With GGA-PBEsol, we obtain for Pb4SnS5 (C2/m) a volume of 25.3 Å³ per atom.